Computed values

aqueous ClO⁻ oxidation of the corner SiH-Si bond on an H-terminated Si10 cage representing Si(111), 3 extra explicit H2O, [etchant] = 1 M, multistep oxidation pathway by r2SCAN-D4/SMD//B3LYP-D4 (remark: this method missed its lab check) -> G(reactant complex) − G(separated reactants) at 25 °C 28.3 kJ/mol, G(TS1) − G(separated reactants) for Si–O formation at 25 °C 43.1 kJ/mol, ΔG(INT) vs. separated reactants (bond intact, 25 °C) 33.9 kJ/mol, Gibbs energy of the second transition state relative to the separated reactants (Si-O forms, Si-Si breaks and O-Cl breaks, 25 °C) 26.6 kJ/mol, ΔG of the product complex vs. separated reactants (25 °C) -399.0 kJ/mol
aqueous-phase Si–Ge bond scission in the SiGe cluster model SiH₂(GeH₃)-GeH₃ by HF in the presence of acetic acid, associative route in 1 M pre-associated etchant with 3 extra explicit solvent waters by PBE0-D3(BJ)/SMD//B3LYP-D4 (remark: this method missed its lab check) -> G(reactant complex) − G(separated reactants) at 25 °C 30.8 kJ/mol
aqueous cleavage of the Si-O bond of SiH(CH₃)₂-OSiH₃ (a cluster model of a silylated oxide or low-k film) by acid hydrolysis with H₃O⁺, extra explicit waters: 3, etchant: 1 M, mechanism: associative by PBE0-D3(BJ)/SMD//B3LYP-D4 (remark: this method missed its lab check; probably too high, as the hydronium must stay beside the bond) -> G(reactant complex) − G(separated reactants) at 25 °C 36.6 kJ/mol, free energy ΔG of the reaction intermediate referenced to infinitely separated reactants (adduct, 25 °C) 87.1 kJ/mol, ΔG of the product complex vs. separated reactants (25 °C) 45.9 kJ/mol
oxidation of the Si-C bond of Si(OSiH₃)₂(OH)-CH₃ (model cluster, low-k organosilicate) by aqueous HO₂⁻, 3 extra explicit H2O, [etchant] = 1 M, multistep oxidation pathway by LC-ωPBE-D3(BJ)/SMD//B3LYP-D4 (remark: this method missed its lab check) -> G(reactant complex) − G(separated reactants) at 25 °C -5.7 kJ/mol, G(TS1) − G(separated reactants) for Si–O formation at 25 °C 42.4 kJ/mol, free energy ΔG of the reaction intermediate referenced to infinitely separated reactants (adduct, 25 °C) 30.8 kJ/mol, relative free energy of the second TS (reference: separated reactants), C–O bond forming as the Si–C and O–O bonds break, with transfer of H, 25 °C 153.4 kJ/mol, ΔG of the product complex vs. separated reactants (25 °C) -342.7 kJ/mol